1. Al₂GaP₃ (Cc): DFT (r2SCAN) magnetic moment 0.00 μB per atom
2. YSb3S6 (P21/m): DFT (r2SCAN) magnetic moment 0.00 μB per atom
3. N₄YZr₃ (Cmmm): DFT (r2SCAN) magnetic moment 0.00 μB per atom
4. 2H-MoSe₂: r2SCAN+rVV10 magnetic moment 0.00 μB per atom
5. N₃SrW (P1): DFT (r2SCAN) magnetic moment 0.00 μB per atom
6. chalcopyrite CuGaS₂: DFT (r2SCAN) magnetic moment 0.00 μB per atom
7. ordered GaSb₀.₇₅P₀.₂₅ (P4̄3m): r2SCAN+rVV10 magnetic moment 0.00 μB per atom
8. Ag₃SiSr (P4/nmm): DFT (PBEsol) magnetic moment 0.00 μB per atom
9. Ir₁₉La₅P₁₂ (P6̄2m): DFT (r2SCAN) magnetic moment 0.00 μB per atom
10. rock-salt ZrN (Fm-3m): DFT (PBEsol) magnetic moment 0.00 μB per atom
11. orthorhombic perovskite O₃ScV: r2SCAN+U+rVV10 magnetic moment 0.00 μB per atom
12. Fe₃NiSi (P2₁3): DFT (r2SCAN) magnetic moment 1.73 μB per atom